Simulation summary

Formula & Space group & Case & Method & Result \\
\hline
RhV3Nb2 & P63/mmc & Zr substitutional on Nb (Zr_Nb), 1 in 12 & r2SCAN meta-GGA & unit-cell edge length a 5.021 Å; c 8.372 Å; average bond length at the dopant site (16 nearest neighbors) 3.016 Å; atomic volume change ΔΩ/Ω_0 0.710 % \\
Hf4ZrSe10 & C2/m & - & r²SCAN+D3(BJ) & unit-cell edge length a 6.498 Å; unit-cell parameter b 18.76 Å; c 6.194 Å; density 7.015 g/cm3; nearest-neighbor distance averaged over all atoms 2.663 Å; conventional-cell β 90.01 degrees \\
Y5AuSe4 & I4/m & La substituting for Y (next to 2 Au and 4 Se), 1 in 20 & r2SCAN meta-GGA & unit-cell edge length a 9.206 Å; c 5.838 Å; average bond length at the dopant site (6 nearest neighbors) 2.999 Å; atomic volume change ΔΩ/Ω_0 0.882 % \\
Ba3In5 & P63/mmc & Pb substituting for In (3-fold site), 1 in 20 & r2SCAN meta-GGA & unit-cell edge length a 6.371 Å; c 15.55 Å; average bond length at the dopant site (3 nearest neighbors) 3.138 Å; atomic volume change ΔΩ/Ω_0 0.157 % \\